1. Si–N bond scission in Si(CH3)(OH)2-NHSiH3, a molecular model of SiCN, via acidic hydrolysis with H3O⁺ in water, 3 further explicit waters, etchant at 1 mol/L, associative path: PBE0-D3(BJ)/SMD//B3LYP-D4 (remark: this method missed its lab check) ΔG of the reactant complex vs. separated reactants (25 °C) 15.0 kJ/mol, relative Gibbs energy of TS1 (Si-O formation, 25 °C, separated reactants taken as zero) 43.9 kJ/mol, Gibbs free energy of the intermediate (adduct) relative to the separated reactants at 25 °C 29.1 kJ/mol, free energy of the second transition state (Si–N bond breaking and hydrogen transfer) with respect to the isolated reactants at 25 °C 38.5 kJ/mol, relative free energy of the product complex (PC) at 25 °C, with the sum of the isolated reactants set to zero -33.8 kJ/mol
2. Si(001)-(2×1):H surface, apart from the reacting sites, reaction SnH4(g) → SnH3* + H* (dissociative adsorption; SnH3 goes to the Ge atom and H to the Si atom) at the two atoms of one dimer (bare Si and bare Ge), 2.36 nm² cell: RPBE//r2SCAN+rVV10 (remark: not checked against measurements) reactant adsorption energy (negative if bound) 0.07 eV, ΔE_rxn from the separated reactants to the product -1.78 eV
3. 180° ferroelectric domain wall lying in the (10-10) plane of wurtzite Al0.704Sc0.296N, the zigzag inversion boundary IDB*, one random arrangement of 216 sites: LDA on r2SCAN+rVV10 geometries (remark: not checked against measurements) domain wall formation energy per unit area 165 mJ/m², average activation energy per unit wall area for moving a flat domain wall by one step 352 mJ/m²
4. clean Cu(111), reaction Zr(NMe2)4 → Zr(NMe2)3* + NMe2* (Zr(NMe2)4 = tetrakis(dimethylamido)zirconium) at a full inhibitor layer of butanethiol (bound by BuSH → C4H9S* + ½ H2; 6.1 per nm²), less one molecule per cell,, 1.48 nm² cell, gas at 10 Pa: transition-state theory on rev-vdW-DF2//r2SCAN+rVV10 (remark: not checked against measurements; a higher saddle may lie on the way; a product has no bond to the surface, and might desorb; a surface atom is drawn up, over an unknown barrier; an unconfirmed saddle; the product can fall back, so it assumes a further step that takes 1 s; with estimated vibrations) log10(net TOF / s⁻¹) at 150 °C, without competing reactions -44.2, log10(net TOF / s⁻¹) at 250 °C, without competing reactions -38.4, log10(net TOF / s⁻¹) at 350 °C, without competing reactions -35.0
5. Ir (iridium) (Fm-3m), halfway point of 1/6[11-2] slip on the (111) plane, in a short supercell: PBEsol on r2SCAN geometries (remark: not checked against measurements) γ_GSF 720 mJ/m²
6. bare GaAs (001) face with the α variant of the centered 4×4 reconstruction, neutral P atom on As's site, 1.28 nm² cell: rev-vdW-DF2//r2SCAN+rVV10 (remark: r2SCAN+rVV10 missed its lab check) segregation energy from the eighth atomic layer to the sixth atomic layer (negative if favourable) 0.01 eV
7. the aqueous cleavage of the Si-Si bond of SiH2F-SiH3 (a cluster model of silicon) by OH⁻, 3 further explicit waters, etchant at 1 mol/L, associative path: ωB97M-V/C-PCM//B3LYP-D4 (remark: this method missed its lab check; no saddle was found, so a constrained structure stands in for it; in ωB97M-V/SMD it lies below a neighboring minimum, so is no barrier from that side) free energy of TS1 (Si–O formation with H transfer) relative to the isolated reactants at 25 °C 35.9 kJ/mol
8. CH3I adsorbed on Al-terminated RuAl(100): rev-vdW-DF2 vibrational zero-point energy change accompanying adsorption 0 eV, net Bader charge of the adsorbate -0.15 e, adsorption-induced work function shift Δφ for a surface area of 1.07 nm² per adsorbate -0.34 eV, highest harmonic wavenumber of the adsorbate 3099 cm⁻¹
9. crystalline CoCl2 (R-3m), etch reaction CoCl2(s) + CH4(g) → CoCl(CH3)(g) + HCl(g): HSE06-D3(BJ)//r2SCAN+rVV10 (remark: only r2SCAN+rVV10 has a lab check's verdict) overall reaction energy per atom removed 4.27 eV
10. pair of neutral Xe and Ba atoms in vacuum, lowest electronic state found, classical scattering by the repulsive part of the potential, by centre-of-mass energy: scalar-relativistic LDA (remark: not checked against measurements) diffusion cross-section Q⁽¹⁾ at E = 100 eV 6.98 Å², diffusion cross-section Q⁽¹⁾ at E = 300 eV 4.14 Å², diffusion cross-section Q⁽¹⁾ at E = 1000 eV 2.20 Å², diffusion cross-section Q⁽¹⁾ at E = 3000 eV 1.15 Å²
11. an extra Be atom in amorphous SiO2, mean over cells' lowest sites: HSE06 on r2SCAN geometries (remark: not checked against measurements; a learned potential made the glass) (2+/0) charge transition level above the VBM 3.60 eV
12. monoclinic HfO2 (P21/c), interstitial Cu, net spin 1 μB at charge 0 and 0 μB at charge -1: HISS (remark: one charge is never the lowest (negative U); this method missed its lab check) (0/-) charge transition level above the VBM 5.47 eV, (0/-) charge transition level below the CBM 1.11 eV
13. a-SiO2 with 4.1 surface OH sites per nm², band of the O-C stretch of CH3 bonded to O (mixed with the bend of OH bonded to Si; skeletal bend at Si bonded to C and three O; 2 modes per cell) at the reacting site after the step O-H* + Si(nPr)(OMe)3 → O-Si(nPr)(OMe)2* + MeOH, 1.5 nm² cell: r2SCAN+rVV10 (remark: one small patch, and a learned potential made the glass; the product may have lower forms) mean bond distance of the stretching bonds 1.437 Å, Cartesian harmonic force constant k coupling the two atoms along their bond 19.6 eV/Å², relative contribution of the named vibration to the band 27 %
14. Si(001)-(2×1):H surface, apart from the reacting sites, reaction H2O(g) → OH* + H* (dissociative adsorption) at the two atoms of one dimer (bare Si and bare Si), 2.36 nm² cell: r2SCAN+rVV10 O-Si bond length of the newly formed bond in the product 1.66 Å, H-Si bond length of the newly formed bond in the product 1.49 Å
15. asymmetric 52.2° grain boundary (3 -4 0)/(2 -11 10) (Σ75) in fcc Au: LAK + Landauer transport (remark: the same calculation in r2SCAN missed its lab check; may depend on the cell's size; may not be converged) specific resistance (resistance × area) 0.223 fΩ m², average reflection probability R 16.7 %, G/A (Landauer) 0.7498 ×10¹⁵ S/m²
16. the gas-phase dissociative ionization e⁻ + Si(SiH3)F → Si(SiH3) + F⁺ + 2 e⁻: r2SCAN-D4//ωB97X-D3(BJ) (remark: not checked against measurements) thermodynamic threshold energy at 0 K 23.39 eV
17. the aqueous cleavage of the Si-O bond of Si(CH3)3-OSi(OH)3 (a cluster model of a silylated oxide or low-k film) by HF with acetic acid, 3 further explicit waters, etchant at 1 mol/L, its parts already together, associative path: LC-ωPBE-D3(BJ)/SMD//B3LYP-D4 (remark: this method missed its lab check) ΔG of the reactant complex vs. separated reactants (25 °C) 11.5 kJ/mol, ΔG_TS1 vs. isolated reactants (Si–F bond making plus 2 H transfers, T = 25 °C) 90.7 kJ/mol, Gibbs free energy of the intermediate (adduct) relative to the separated reactants at 25 °C 91.4 kJ/mol, free energy of the second transition state (Si–O bond breaking and 3 hydrogen transfers) with respect to the isolated reactants at 25 °C 94.2 kJ/mol, relative free energy of the product complex (PC) at 25 °C, with the sum of the isolated reactants set to zero 14.5 kJ/mol
18. alpha-Ga2O3 (R-3c), Au on Ga's site: DD-RSH-CAM (remark: spin-orbit coupling matters here, and is left out; less sure for a partly filled d or f shell; the host's gap may be too wide) (-/2-) charge transition level above the VBM 4.32 eV, (-/2-) charge transition level below the CBM 1.59 eV
19. intermediate in the gas-phase exchange of ligands between InF3 and Al(CH3)2Cl to give InClF2 and Al(CH3)2F, singlet, with both the old and the new bonds: r2SCAN-D4//ωB97X-D3(BJ) (remark: not checked against measurements) H(298 K) − ΣH(free reactants, 298 K) -210.9 kJ/mol
20. SiCl2F_ad → SiClF_ad + Cl_ad on δ-Ni2Si (100) (Ni-terminated, axes b < a < c): r2SCAN+rVV10//rev-vdW-DF2 (remark: not checked against measurements) reaction energy with each species adsorbed separately -0.36 eV
21. OSG (SiCOH) with two methyl groups per three Si atoms (modeled as Si27C18O45H54), one H2 molecule, at one cell's lowest site, centred 2.75 Å from the nearest atom of the undisturbed glass, closest contact H to H 2.59 Å: rev-vdW-DF2 on r2SCAN+rVV10 geometries (remark: not checked against measurements; the glass is a bond-switching model) solution energy E_sol (gas-phase reference, negative = bound) -0.11 eV
22. clean alpha-Al2O3 (0001), ordered monolayer of the thiol C10H5F17S (R-SH → RS* + H*, R = 1H,1H,2H,2H-perfluorodecyl, H* on a surface anion), 3.41 molecules per nm², 2 per cell: optB88-vdW on rev-vdW-DF2 geometries (remark: this kind of calculation missed its lab check; such changes were mostly too negative) ΔΦ (vacuum level shift, no band bending) 0.92 eV
23. the gas-phase dissociation TeH(CF3) → Te(CF3) + H: ωB97M-V//ωB97X-D3(BJ) (remark: not checked against measurements) 0 K bond dissociation energy 2.71 eV
24. P2 on Si-terminated C54-TiSi2(111): r2SCAN+rVV10//rev-vdW-DF2 (remark: the same calculation in rev-vdW-DF2 missed its lab check; some starts fell apart, so it may be short-lived) ΔE_form (ref. PH3(g) and H2(g)) -1.30 eV